When an O atom (bonded to 2 In, 1 Ga and 1 Zn; 2.72 Å from the defect) at an O vacancy (charge +2; the missing O was bonded to 2 In and 2 Zn; nearest metals In at 2.2 Å, In at 2.4 Å, Zn at 2.7 Å, Zn at 2.9 Å and Zn at 3.1 Å) in amorphous InGaZnO4 cooled from the melt at 270 K/ps is calculated with DFT (r2SCAN) (remark: such values missed their lab check; a learned potential made the glass), the quadrupole coupling C_Q of ¹⁷O is -2.81 MHz and the field-gradient asymmetry η is 0.87.
We ran LAK on r²SCAN geometries on an O atom (bonded to 3 In and 1 Zn; 3.66 Å from the defect) at interstitial H (charge -1; as a hydroxyl; nearest metals Zn at 2.0 Å, In at 2.4 Å, In at 2.7 Å, In at 2.7 Å and In at 3.0 Å) in amorphous oxide of In and Zn in the atomic ratio 1:1 (remark: such values missed their lab check; a learned potential made the glass; metals trap two of the electrons, and in HSE06 such forms are almost never as stable as charge +1) and found that its quadrupole coupling C_Q of ¹⁷O is 2.18 MHz.
We ran LAK on r²SCAN geometries on an O atom (bonded to 4 In; 2.49 Å from the defect) at an O vacancy (charge +2; the missing O was bonded to 4 In; nearest metals In at 2.3 Å, In at 2.4 Å, In at 2.5 Å, In at 2.6 Å and In at 3.6 Å) in amorphous In-Ga-Zn oxide (In:Ga:Zn = 3:1:1) (remark: such values missed their lab check; a learned potential made the glass) and found that its quadrupole coupling C_Q of ¹⁷O is 1.31 MHz.
We ran LAK on r²SCAN geometries on an O atom (bonded to 2 In and 1 Ga; 2.76 Å from the defect) at interstitial H (charge -1; as H on metal; nearest metals Zn at 1.7 Å, In at 2.0 Å, Ga at 2.7 Å, In at 3.2 Å and In at 3.3 Å) in amorphous InGaZnO_x (In/Ga/Zn molar ratio 2/1/1) (remark: such values missed their lab check; a learned potential made the glass; usually not the lowest form at this charge) and found that its quadrupole coupling C_Q of ¹⁷O is 4.51 MHz.
We ran LAK on r²SCAN geometries on an O atom (of a hydroxyl; neighbours In at 2.24 Å (which has 6 O), In at 2.40 Å (6 O), In at 2.44 Å (6 O); H at 0.967 Å; 0.97 Å from the defect) at an O vacancy holding two H (charge +2; as one H on metal and a hydroxyl; the missing O was bonded to 4 In; nearest metals In at 2.1 Å, In at 2.2 Å, In at 2.3 Å, In at 2.3 Å and In at 3.4 Å) in amorphous InGaZnO_x (In/Ga/Zn molar ratio 10/1/1) (remark: such values missed their lab check; a learned potential made the glass) and found that its quadrupole coupling C_Q of ¹⁷O is -6.91 MHz and its field-gradient asymmetry η is 0.69.
We ran LAK on r²SCAN geometries on an O atom (bonded to 3 In and 1 Ga; 3.69 Å from the defect) at interstitial H (charge +1; as a hydroxyl; nearest metals In at 2.6 Å, Zn at 2.7 Å, In at 2.7 Å, In at 2.7 Å and In at 2.8 Å) in amorphous InGaZnO_x (In/Ga/Zn molar ratio 2/1/2) (remark: such values missed their lab check; a learned potential made the glass) and found that its quadrupole coupling C_Q of ¹⁷O is 3.50 MHz.
We ran HSE06 on r²SCAN geometries on an O atom (bonded to 4 In; 3.20 Å from the defect) at an O vacancy holding one H (charge +1; as H on metal; the missing O was bonded to 4 In; nearest metals In at 1.9 Å, In at 2.2 Å, In at 2.3 Å, In at 2.5 Å and In at 3.7 Å) in glassy In2O3 (remark: such values missed their lab check; a learned potential made the glass) and found that its quadrupole coupling C_Q of ¹⁷O is -2.15 MHz.
When an O atom (of a hydroxyl; neighbours In at 2.16 Å (which has 6 O), In at 2.17 Å (6 O), Zn at 2.25 Å (5 O); H at 0.981 Å; 0.98 Å from the defect) at interstitial H (charge -1; as a hydroxyl; nearest metals Zn at 2.2 Å, In at 2.5 Å, In at 2.7 Å, Ga at 3.3 Å and Ga at 3.3 Å) in amorphous InGaZnO_x (In/Ga/Zn molar ratio 3/1/2) is calculated with DFT (r2SCAN) (remark: such values missed their lab check; a learned potential made the glass; the structure isn't a minimum in HSE06; it may ionize in a larger cell; metals trap two of the electrons, and in HSE06 such forms are almost never as stable as charge +1; includes a lasting rearrangement of the glass), the quadrupole coupling C_Q of ¹⁷O is -5.42 MHz and the field-gradient asymmetry η is 0.67.
We ran HSE06 on r²SCAN geometries on an O atom (bonded to 2 Ga and 1 Zn; 3.76 Å from the defect) at an O vacancy (charge +2; the missing O was bonded to 2 Ga and 2 Zn; nearest metals Ga at 2.2 Å, Ga at 2.4 Å, Zn at 2.5 Å, Zn at 2.7 Å and Ga at 3.0 Å) in amorphous oxide of Ga and Zn in the atomic ratio 5:1 (remark: such values missed their lab check; a learned potential made the glass; includes a lasting rearrangement of the glass) and found that its quadrupole coupling C_Q of ¹⁷O is 5.47 MHz.
We ran LAK on r²SCAN geometries on an O atom (bonded to 1 In, 1 Ga and 1 Zn at 1.80 to 2.02 Å) in amorphous InGaZnO_x (In/Ga/Zn molar ratio 1/3/2) (sample 7, generated by quenching, no defect introduced) (remark: such values missed their lab check; a learned potential made the glass) and found that its quadrupole coupling C_Q of ¹⁷O is 4.88 MHz.
When an O atom (bonded to 4 In; 3.50 Å from the defect) at interstitial H (charge -1; as H on metal; nearest metals Ga at 1.8 Å, In at 2.0 Å, Zn at 2.4 Å, In at 2.5 Å and Ga at 2.8 Å) in amorphous InGaZnO_x (In/Ga/Zn molar ratio 3/2/1) is calculated with DFT (r2SCAN) (remark: such values missed their lab check; a learned potential made the glass; usually not the lowest form at this charge; includes a lasting rearrangement of the glass), the quadrupole coupling C_Q of ¹⁷O is 2.90 MHz and the field-gradient asymmetry η is 0.83.
When an O atom (bonded to 4 In at 2.11 to 2.26 Å) in amorphous oxide of In and Zn in the atomic ratio 5:1 (sample 2, generated by quenching, no defect introduced) is calculated with r²SCAN with semicore states (remark: such values missed their lab check; a learned potential made the glass; the sign means little, as η is near 1), the quadrupole coupling C_Q of ¹⁷O is -2.30 MHz.
When an O atom (bonded to 2 Ga and 1 Zn at 1.85 to 2.01 Å) in amorphous oxide of Ga and Zn in the atomic ratio 2:1 (sample 2, generated by quenching, no defect introduced) is calculated with HSE06 on r²SCAN geometries (remark: such values missed their lab check; a learned potential made the glass), the quadrupole coupling C_Q of ¹⁷O is 4.95 MHz.
When an O atom (bonded to 3 Ga; 3.90 Å from the defect) at interstitial H (charge -1; as a hydroxyl; nearest metals Ga at 2.4 Å, Ga at 2.4 Å, Ga at 2.8 Å, Ga at 3.2 Å and Ga at 3.4 Å) in glassy Ga2O3 is calculated with LAK on r²SCAN geometries (remark: such values missed their lab check; a learned potential made the glass; metals trap two of the electrons, and in HSE06 such forms are almost never as stable as charge +1; includes a lasting rearrangement of the glass), the quadrupole coupling C_Q of ¹⁷O is 4.73 MHz.
We ran DFT (r2SCAN) on an O atom (bonded to 1 In and 2 Ga; 3.25 Å from the defect) (the lower in coupling of 2 such) at an O vacancy (charge +2; the missing O was bonded to 2 In and 1 Ga; nearest metals Ga at 2.0 Å, In at 2.0 Å, In at 2.9 Å, In at 3.4 Å and Ga at 3.5 Å) in amorphous InGaZnO_x (In/Ga/Zn molar ratio 1/2/1) (remark: such values missed their lab check; a learned potential made the glass; includes a lasting rearrangement of the glass) and found that its quadrupole coupling C_Q of ¹⁷O is 5.82 MHz and its field-gradient asymmetry η is 0.45.